We ran PBE on a two-dimensional crystal of Sb2S3 (antimony trisulfide) (+1.6% biaxial strain in its plane) and found that its avg. NN distance rNN is 2.518 Å, its vertical distance between the top and bottom atoms is 6.522 Å, its d_min(Sb–first shell) is 2.491 Å and its maximum distance from Sb to its first-shell neighbors is 2.808 Å.

We ran PBE on RbKMnF4 (#107) (+3% biaxial strain in the (100) plane, other dimensions held) and found that its avg. NN distance rNN is 2.354 Å, its d_min(F–first shell) is 2.127 Å and its maximum distance from F to its first-shell neighbors is 2.208 Å.

When a two-dimensional crystal of Hf3S2Se2Te2 (+1% biaxial strain in its plane) is calculated with PBEsol, the avg. NN distance rNN is 2.617 Å, the vertical distance between the top and bottom atoms is 3.821 Å, the d_min(Te–first shell) is 2.869 Å and the maximum distance from Te to its first-shell neighbors is 2.891 Å.

We ran PBEsol on Pb2ZrTiO6 (PZT 50/50) (#99) (+1.6% uniaxial strain along [100], other dimensions held) and found that its avg. NN distance rNN is 2.044 Å, its d_min(Ti–first shell) is 1.754 Å and its maximum distance from Ti to its first-shell neighbors is 1.978 Å.